Calculated properties

Ba3Sr4Ge13 (space group P21/m) by r2SCAN meta-GGA -> magnetization M 0.0 μ_B/atom
Si$_4$Te$_5$Se$_3$ (space group I$\bar{4}$) by r2SCAN meta-GGA -> magnetization M 0.0 μ_B/atom
PaW2 (space group Fd-3m) by r2SCAN meta-GGA -> magnetization M 0.0 μ_B/atom
Li$_2$CdSiSe$_4$ (space group P$\bar{4}$2$_1$m) by r2SCAN meta-GGA -> magnetization M 0.0 μ_B/atom